1. BaMn2Ti2O7 [Imm2]: r²SCAN+U bulk elastic modulus 106 GPa
2. magnesium molybdenum boride (MgMoB4) [Immm, No. 71]: DFT (r2SCAN) bulk elastic modulus 237 GPa
3. SrGaO(BO3) [Pccn, No. 56]: DFT (r2SCAN) bulk elastic modulus 73 GPa
4. intermetallic Mg2HfRh4Ga [P4/mmm, No. 123]: DFT (r2SCAN) bulk elastic modulus 171 GPa